First-principles data

| Compound | Space group | Case | Functional | Remark | Result |
|---|---|---|---|---|---|
| reaction Ru(PhEt)(chd)* → Ru(chd)* + PhEt* on Ru(0001) precovered with 7.5 O per nm² | - | 1.59 nm² cell, PhEt: ethylbenzene, chd: 1,3-cyclohexadiene | harmonic transition-state theory on optB88-vdW//rev-vdW-DF2 | the same calculation in rev-vdW-DF2 missed its lab check on clean surfaces' barriers; any barrier to entering the layer is left out; may be too fast, as any rise to the separated fragments isn't counted | log10 of the unblocked reaction probability per gas-surface encounter at 300 °C (no blocking by the layer) -2.3 |
| dissociation of adsorbed SiH3CH3 into adsorbed SiH2CH3 and H on CO-precovered Ni/Si-terminated NiSi(111) (8.6 CO/nm²) | - | supercell area of 1.16 nm² | harmonic transition-state theory on rev-vdW-DF2 | this method missed its lab check on clean surfaces' barriers; the surface itself rearranges | log10 kf(200 °C) in s⁻¹ 1.5; log10 kf(300 °C) in s⁻¹ 3.2; log10 kf(400 °C) in s⁻¹ 4.3; log10 of the unblocked reaction probability per gas-surface encounter at 300 °C (no blocking by the layer) -9.4 |
| a-SiO2 at a surface coverage of 4.1 OH/nm² | - | reaction O-H* + O-Ge(OH)3* → (O)2Ge(OH)2* + H2O (condensation; following O-H* + GeCl4 → O-GeCl3* + HCl and then O-GeCl3* + H2O → O-GeCl2(OH)* + HCl and then O-GeCl2(OH)* + H2O → O-GeCl(OH)2* + HCl and then O-GeCl(OH)2* + H2O → O-Ge(OH)3* + HCl; the grafted Ge is bonded to one O of the surface), cell area 1.45 nm² | r²SCAN+rVV10 | one patch of a glass that a learned potential made; charges from the smooth valence density | Bader charge QB (reacting H, TS) 0.67 e; Bader charge QB (reacting Ge, TS) 2.52 e |
| hydroxyl-terminated α-Al2O3(0001) at a bridging OH coverage of 15.3 nm⁻² | - | W atom (in a molecule with no bond to the surface; bonded to 4 N) of intact adsorbed W(NtBu)2(NMe2)2, adsorbate coverage of 0.73 per nm² | HSE06 ΔSCF on r²SCAN+rVV10 geometries | not checked against measurements; less sure for a transition metal in a compound | core-level W 4f7/2 binding-energy shift (relative to W bonded to 4 N in gaseous W(NtBu)2(NMe2)2) -0.60 eV |
| Sr+Si co-substituted rocksalt GaN (cation-site fractions: 4.17% Sr, 4.17% Si) | - | zero pressure, one Ga44Sr2Si2N48 SQS | DFT (r2SCAN) | not checked against measurements | unit-cell parameter a 4.266 Å |
| amorphous In-Zn oxide (In:Zn = 1:1) | - | Zn atom (bonded to 4 O; 3.74 Å from the defect) at an O vacancy holding one H (charge +1; as H on metal; the missing O was bonded to 1 In and 2 Zn; nearest metals Zn at 1.7 Å, Zn at 1.9 Å, In at 2.2 Å, Zn at 3.3 Å and Zn at 3.5 Å) | HSE06 on r²SCAN geometries | such values missed their lab check; a learned potential made the glass | C_Q (e²qQ/h) of ⁶⁷Zn 22.2 MHz |
| amorphous InGaZnO_x (In/Ga/Zn molar ratio 1/4/1) | - | In atom (bonded to 6 O at 2.09 to 2.33 Å), defect-free, melt-quenched sample 5 | LAK on r²SCAN geometries | such values missed their lab check, which had only other elements; a learned potential made the glass; the sign means little, as η is near 1 | ¹¹⁵In quadrupolar coupling constant C_Q -161 MHz |
| amorphous phase of InGaZnO4 (3 K/ps quench) | - | O atom (bonded to 2 Ga and 1 Zn; 3.33 Å from the defect) at interstitial H (charge +1; as a hydroxyl; nearest metals Ga at 2.4 Å, Zn at 2.5 Å, In at 2.6 Å, In at 3.1 Å and Zn at 3.1 Å) | HSE06 on r²SCAN geometries | such values missed their lab check; a learned potential made the glass | ¹⁷O NMR quadrupolar coupling parameter C_Q 5.21 MHz |
| reaction AlH3(N(CH3)3)* → AlH3* + N(CH3)3* on Al/Ni-terminated NiAl(110) precovered with 1.2 iPr-amd per nm² | - | 1.64 nm² cell, iPr-amd: N,N'-diisopropylacetamidinate | rev-vdW-DF2 | this method missed its lab check on clean surfaces' barriers; only an estimate, as no saddle converged | forward activation barrier from the adsorbed reactant 0.81 eV; transition-state energy relative to the gas-phase reactant -0.82 eV |
| H2 adsorbed on the Rh(111) surface precovered with 11.9 × 10^14 F atoms/cm² | - | supercell area of 1.01 nm² | rev-vdW-DF2 | - | net atoms-in-molecules (AIM) charge of the adsorbate 0.17 e; ΔWF on adsorption -0.12 eV; maximum harmonic vibrational wavenumber of the adsorbate 3101 1/cm |
| TaSi2 | P6222 | Ca migration by the vacancy mechanism, on Si's site, paired with a vacancy of Si | PBEsol on r²SCAN geometries | not checked against measurements | solute–vacancy binding enthalpy at 0 K (positive when the pair is bound) 1.44 eV |
| SiH3N(CH3)2* → SiH2N(CH3)2* + H* step on Si-terminated Mo3Si(110) at a N(CH3)2 precoverage of 3.7 nm⁻² | - | supercell area of 1.35 nm² | RPBE//rev-vdW-DF2 | the layer rearranges into a higher form than its reference, and a lower one may exist; the search may have missed a lower arrangement of the layer | forward activation barrier from the adsorbed reactant 0.17 eV; TS energy shift, covered minus clean surface, gas-referenced 0.95 eV |
| amorphous In-Zn-O with In:Zn = 2:1 | - | O atom (bonded to 4 In; 3.21 Å from the defect) at an O vacancy with one H 3.8 Å away (charge -1; as H on metal; the missing O was bonded to 3 In and 1 Zn; the metals nearest to the vacant site are Zn at 1.8 Å, In at 1.8 Å, In at 2.2 Å, Zn at 2.9 Å and In at 3.2 Å) | HSE06 on r²SCAN geometries | such values missed their lab check; a learned potential made the glass; it may ionize in a larger cell; metals trap two of the electrons, and in HSE06 such forms are almost never as stable as charge +1 | ¹⁷O NMR quadrupolar coupling parameter C_Q -2.29 MHz |
| Ag monomer on Mg(0001) | - | - | r²SCAN+rVV10 | this method missed its lab check on barriers | hopping barrier along the easiest diffusion direction 0.025 eV |
| polar orthorhombic (Pca21) Hf0.5Zr0.5O2 with Mg on 3.12% of the cation sites and compensating vacancies on 1.56% of the O sites | - | (001) film at +3% biaxial strain, one quasi-random Zr16Hf15MgO63 cell, uniform polarization reversal with oxygen crossing the cation planes, through Pbcm | r²SCAN+rVV10 | not checked against measurements | ferroelectric switching barrier 156.0 meV per formula unit; energy difference between the reversed and initial states at fixed dopant positions 0.8 meV per formula unit; Ps = ΔP/2 along the c axis 72.1 μC/cm2 |
| amorphous InGaZnO_x (In/Ga/Zn molar ratio 1/2/1) | - | Zn atom (bonded to 4 O at 1.93 to 1.97 Å), defect-free, melt-quenched sample 6 | LAK on r²SCAN geometries | such values missed their lab check; a learned potential made the glass | C_Q (e²qQ/h) of ⁶⁷Zn 13.2 MHz |